DFT results

Q: What does r²SCAN give for PdSe (space group No. 194)?
A: The formation energy from the elements is -0.30 eV/atom.

Task: estimate the GGA-PBE result for MgHgO2 (space group No. 156).
Answer: formation energy from the elements -1.36 eV/atom

Q: What does GGA-PBEsol give for orthorhombic LiInS2?
A: The formation energy from the elements is -0.96 eV/atom.

Q: What does MS2 give for NaLaRu2O6 (space group No. 123) (remark: doubtful: it includes the strain energy of another functional's geometry)?
A: The formation energy from the elements is -1.74 eV/atom.

Q: What does DFT-LDA give for Co2GeS2Se (space group No. 4) (remark: doubtful: it includes the strain energy of another functional's geometry)?
A: The formation energy from the elements is -0.54 eV/atom.

Task: estimate the vdW-DF result for ZnSnN2 (space group P-6m2).
Answer: formation energy from the elements 0.61 eV/atom

Task: estimate the GGA-PBE result for InAuSb2 (space group No. 156).
Answer: formation energy from the elements 0.06 eV/atom

Task: estimate the GGA-PBE result for SnZrN2 (space group No. 46) (remark: doubtful: it includes the strain energy of another functional's geometry).
Answer: formation energy from the elements -0.69 eV/atom

Task: estimate the PET-OMat-S (machine-learned potential) result for AuCoSn2 (space group Pmma).
Answer: formation energy from the elements -0.11 eV/atom

Task: estimate the GGA-PBEsol result for CdMnSe2 (space group No. 6).
Answer: formation energy from the elements -0.42 eV/atom

When NaPO3 (phase not stated) is measured, the formation enthalpy is -1207 kJ/mol (298.15 K).
Q: What does MACE-MPA-0 (machine-learned potential) give for NaPO3 (space group No. 160) (remark: doubtful: it includes the strain energy of another functional's geometry)?
A: The formation energy from the elements is -2.06 eV/atom.

Q: What does r²SCAN give for RuPdNiSi6 (space group No. 44)?
A: The formation energy from the elements is -0.31 eV/atom.

Q: What does RPBE give for L10 PtZn?
A: The formation energy from the elements is -0.55 eV/atom.

As measured, SrHfO3 (Pnma) has a formation enthalpy of -426.26 kcal/mol (298 K).
Q: What does MS2 give for SrHfO3 (space group No. 62) (remark: doubtful: it includes the strain energy of another functional's geometry)?
A: The formation energy from the elements is -3.57 eV/atom.

Q: What does vdW-DF-cx give for SnGePb3 (space group No. 8) (remark: doubtful: it includes the strain energy of another functional's geometry)?
A: The formation energy from the elements is 0.29 eV/atom.

Task: estimate the GGA-PBE result for TaNb2N3 (space group No. 164).
Answer: formation energy from the elements -0.95 eV/atom

Task: estimate the optB88-vdW result for MoWS4 (space group No. 8).
Answer: formation energy from the elements -1.10 eV/atom

Task: estimate the PBE+D3(BJ) result for Ba3Ge (space group P63/mcm).
Answer: formation energy from the elements -0.18 eV/atom

Q: What does GGA-PBEsol give for LaCuO3 (space group No. 221) (initial space group: Pm-3m)?
A: The formation energy from the elements is -2.03 eV/atom.

Q: What does GGA-PBEsol give for Na2OsCl3Br3 (space group No. 42)?
A: The formation energy from the elements is -0.95 eV/atom.

Q: What does r²SCAN give for GaAl2P2As (space group No. 8) (remark: doubtful: it includes the strain energy of another functional's geometry)?
A: The formation energy from the elements is -0.63 eV/atom.

Q: What does GGA-PBEsol give for MoIr (space group No. 187)?
A: The formation energy from the elements is -0.22 eV/atom.

Q: What does DFT-LDA give for LiCaTl2 (space group No. 216) (remark: doubtful: it includes the strain energy of another functional's geometry)?
A: The formation energy from the elements is -0.30 eV/atom.

Q: What does PET-OMAD-S (machine-learned potential) give for Hf3WCN3 (space group No. 99)?
A: The formation energy from the elements is -1.27 eV/atom.